According to r²SCAN, VIr on InAs(001) has an interface energy of 1.24 J/m². According to r²SCAN, interstitial Fe at the SiO2/Si(001) interface, graded model (0.84×10¹⁴ per cm²) (remark: an idealized interface; this method failed its lab check) has a segregation energy (from the interior of Si) of 0.09 eV and a potential step from the dopant (rise of SiO2's bands against Si's) of -0.07 eV. According to HSE06 with spin–orbit coupling, Al0.4375Ga0.5625Sb/GaAs0.1875Sb0.8125 on InAs(001) has an electron barrier from the first layer into the second of -0.566 eV, a hole barrier from the first layer into the second of -0.126 eV, a calculated first layer's gap of 1.113 eV and a calculated second layer's gap of 0.422 eV. According to r2SCAN+rVV10 with HSE06 band edges, η′-Cu6Sn5(100) deposited on cubic ZnSe(110) (remark: this method failed a lab check: a barrier's change between two metals on one substrate) has an electron barrier of 0.81 eV and a hole barrier of 1.53 eV.